First-principles data

| Crystal | System | Theory | Remark | Base-10 logarithm of the equilibrium fractional coverage of the intact adsorbate at 400 °C, without reactions |
|---|---|---|---|---|
| TiN(111) capped by 1 ML O in the next-layer N positions, with one in three O bearing H | MoCl5 adsorbed on a full inhibitor layer of trimethoxy(propyl)silane (bound by Si(nPr)(OMe)3 + H* → SiC5H13O2* + CH4O; 1.8 per nm²), less one molecule per cell,, A = 1.62 nm², P = 10 Pa | transition-state theory on optB88-vdW//r²SCAN+rVV10 | not checked against measurements; each molecule is taken to wait as the bound ion; the adsorbed precursor is ionized, so this holds only at about one per cell; with estimated vibrations | 0.0 |
| amorphous SiO2 surface bearing 4.1 OH groups per nm² | WCl5 adsorbed on a full inhibitor layer of (dimethylamino)trimethylsilane (bound by SiMe3(NMe2) + H* → SiC3H9* + C2H7N; 2.8 per nm²), A = 1.45 nm², P = 10 Pa | transition-state theory on rev-vdW-DF2//r²SCAN+rVV10 | not checked against measurements; one patch of a glass that a learned potential made; the slab has a lower form; with estimated vibrations | -10.4 |